A complex of lanthanum replacing hafnium and sulfur replacing oxygen in monoclinic HfO2 was studied in PBE0 (remark: the host may rearrange around La_Hf–S_O(+7); La_Hf–S_O(+7) may not be converged; La_Hf–S_O(+5) may not be converged; the host may rearrange around La_Hf–S_O(+5); a level of La_Hf–S_O may be missing), where its (+7/+5) transition level above the valence band equals 0.60 eV. A hydrogen vacancy defect in C6H3N2SBr (P-1) (site 2i at 0.16 0.39 0.13) was studied in r2SCAN+rVV10 with HSE06 band edges (remark: further charges may be stable), where its (0/-1) acceptor level above the valence band equals 3.01 eV and its (0/-1) acceptor level below the conduction band equals 0.23 eV.